v2-sregTM run on YInIr2O7 (yttrium indium iridium oxide) [Imma, No. 74] finished: calculated band-gap energy = 0.00 eV
OFR2 run on Ti-Mo compound Ti3Mo5 [Pbam, No. 55] finished: calculated band-gap energy = 0.00 eV